formula  symmetry  method  result
monoclinic K2Nb3Cl9  C2/m, no. 12  r2SCAN+rVV10  energy above hull 0.0 meV/atom; cohesive energy 4.26 eV/atom; density 3.23 g/cm³
monoclinic Bi2CuTiO6  P21/c, no. 14  DFT (r2SCAN)  elastic constant (C11) 243 GPa; elastic constant (C12) 115 GPa; elastic constant (C13) 91.8 GPa; elastic constant (C22) 254 GPa; elastic constant (C23) 91.9 GPa; elastic constant (C33) 115 GPa
monoclinic RbLiPuBr5  C2/c, no. 15  r2SCAN+rVV10  electron mass (at 2° from c) 10 m_e
CsLiZnTe2  I-4m2  hybrid DFT (HSE06)  calculated least direct gap 2.49 eV; calculated band gap with spin-orbit coupling 2.19 eV; calculated least direct gap with spin-orbit coupling 2.19 eV